According to PET-OMat-S (machine-learned potential), hexagonal Sc$_2$TlBi$_3$ [No. 187] has a lowest ω$_{opt}$(Γ) (< 0 if imaginary) of 42.64 cm^-1. According to DFT-PBEsol, B2 RuAl [No. 221] (+3% biaxial strain in the (001) plane) has a lowest ω$_{opt}$(Γ) (< 0 if imaginary) of 294.3 cm^-1. According to SevenNet-l3i5 (machine-learned potential), tetragonal GeInSbS$_4$ [No. 119] has a lowest ω$_{opt}$(Γ) (< 0 if imaginary) of -191.5 cm^-1. According to PET-MAD-S 1.6 (machine-learned potential), cubic KAgSiF$_6$ [No. 216] has a lowest ω$_{opt}$(Γ) (< 0 if imaginary) of -50.84 cm^-1.